Calculated properties

compound & space group & functional & result \\
\hline
Al$_{2}$GaN$_{3}$ & Immm & r2SCAN & hole mass (harmonic mean over directions) 0.728 m_e \\
CoMnO$_{8}$Tl$_{3}$ & P2$_{1}$/m & r2SCAN & largest spin moment on one atom 0.050 μB \\